{"compound": "F on O's site in amorphous InGaZnO4 of low density (5.53 g/cm³)", "system": "at an O site originally bonded to Zn at 1.98 Å, In at 2.15 Å, In at 2.40 Å, In at 2.40 Å", "method": "HSE06", "remark": "a learned potential made the glass; not checked against measurements; one site in one model", "Fermi level, counted upwards from the conduction band minimum, at which the ion takes two electrons and parts into a neutral O vacancy and a distant ion (charge +1) [eV]": 0.43}
{"compound": "clean Mo(110)", "system": "I atom (bonded to 3 Mo of the surface) of reacted TiI4 (split into I3Ti (on Mo) and I (on Mo)), at a coverage of 0.89/nm²", "method": "RPBE ΔSCF on r²SCAN+rVV10 geometries", "remark": "not checked against measurements; other products may be lower", "core-level I 3d5/2 binding-energy shift (relative to I bonded to Ti in gaseous titanium tetraiodide, after adding the adsorbate-free surface's work function) [eV]": -1.40}
{"compound": "wurtzite GaN", "space_group": "P63mc", "system": "Ge on Ga's site next to In on Ga's site, charge +1, atom: In with 4 N at 2.09 to 2.14 Å, part of the defect", "method": "r2SCAN", "ground-state Bader charge of In [e]": 1.55}
{"compound": "reaction HBr* → Br* + H* on Si/Ti-terminated C54-TiSi2(131) (axes a < b < c)", "method": "harmonic transition-state theory on rev-vdW-DF2", "remark": "this method missed its lab check on barriers; probably too high; no saddle, as the path falls straight to the products", "log10 of the reverse rate coefficient in s⁻¹ per surface site at 300 °C, for unit coverages of the reacting species": -0.7, "log10 of the reactive sticking probability at 300 °C": 0.0}
{"compound": "amorphous SiO2 with fluorine, reconstructed", "system": "one impact of a neutral 50 eV Ar atom, vertical incidence, aimed 0.1 Å from the highest Si, line passing 0.89 Å from an F at z = +0.8 Å and 0.10 Å from an Si at z = −0.4 Å (z up from the top), slab 0 K, depth below the host's top atom, negative above", "method": "r²SCAN molecular dynamics", "remark": "one trajectory, not a mean; a learned potential made the glass", "depth of the incident particle at 0.8 fs [angstrom]": -3.96, "depth of the incident particle at 5 fs [angstrom]": -3.31, "depth of the incident particle at 9.2 fs [angstrom]": -2.67, "depth of the incident particle at 13.6 fs [angstrom]": -2.02, "depth of the incident particle at 18.7 fs [angstrom]": -1.40, "depth of the incident particle at 24.7 fs [angstrom]": -0.89}
{"compound": "amorphous In-Ga oxide (In:Ga = 1:2)", "system": "O atom (bonded to 4 In; to 3 In without the defect; 3.28 Å from the defect) at an O vacancy (charge +2; the missing O was bonded to 2 In and 1 Ga; nearest metals Ga at 2.2 Å, In at 2.5 Å, Ga at 2.5 Å, In at 2.9 Å and In at 3.5 Å)", "method": "LAK on r²SCAN geometries", "remark": "such values missed their lab check; a learned potential made the glass", "¹⁷O quadrupolar coupling constant C_Q [MHz]": -3.10}
{"compound": "cubic BAs", "space_group": "F-43m", "system": "Nb on B's site", "method": "r²SCAN with HSE06 band edges", "ZPL energy for electron capture by the +1 charge state [eV]": 1.11}
{"compound": "cyclo[C(CH2CH3)(SiI)CHCHCHCH]* → cyclo[C(CH2CH3)(Si)CHCHCHCH]* + I* on Co/Si-terminated CoSi2(110)", "method": "RPBE//rev-vdW-DF2", "remark": "not checked against measurements", "reaction energy for separately adsorbed reactants and products [eV]": -0.54}